Calculated properties

At the LDA level, CuPt-ordered GaP$_{0.5}$As$_{0.5}$(11$\bar{2}$0) surface (5.8 Å slab) shows an E$_{vac}$ − E$_{VBM}$ of 5.35 eV.

At the r²SCAN+rVV10 level, a two-dimensional (2D) nanosheet of molysite (iron(III) chloride) in R$\bar{3}$ (layer count 1) (remark: not the ground state) shows an E$_{vac}$ − E$_{VBM}$ of 7.88 eV.